First-principles data

Task: estimate the PBEsol on HSE06 geometries result for the Fe interstitial in wurtzite GaN (charge +1, spin 3/2, about C3v symmetry, nucleus: Ga with 4 N at 1.92 to 2.01 Å and 1 Fe at 2.53 Å, 2.53 Å from the atom with the most spin, mean of 3 alike) (remark: the sign means little, as η is near 1).
Answer: C$_Q$(⁶⁹Ga) -17.7 MHz

Q: What does PBEsol on HSE06 geometries give for a pair made of a N dopant on an O site and a Ga monovacancy in beta-Ga$_2$O$_3$ in C2/m (charge -1, spin 1/2, on the Ga site with 4 O at a mean 1.84 Å and the O site with 3 Ga at a mean 1.87 Å, about C1 symmetry, nucleus: Ga with 5 O at 1.89 to 2.05 Å, 3.69 Å from the atom with the most spin) (remark: this charge is never the stable one)?
A: The C$_Q$(⁶⁹Ga) is 21.5 MHz and the net spin within the atom's Voronoi cell is 0.009 electrons.

Q: What does hybrid DFT (HSE06) give for a pair made of the F interstitial and the H interstitial in monoclinic GaInO$_4$Zn in P2/m (Ga and Zn ordered in rows, charge +1, spin 1/2, about C1 symmetry, nucleus: Ga with 5 O at 1.88 to 2.07 Å, 1.91 Å from the atom with the most spin) (remark: a lower, rearranged state exists)?
A: The C$_Q$(⁶⁹Ga) is 13.3 MHz, the nuclear quadrupole coupling asymmetry η is 0.13, the net spin within the atom's Voronoi cell is -0.012 electrons, the net s-electron spin within the atom's projector augmented-wave sphere is -0.006 electrons and the local p-channel spin population (PAW-sphere projection) is -0.010 electrons.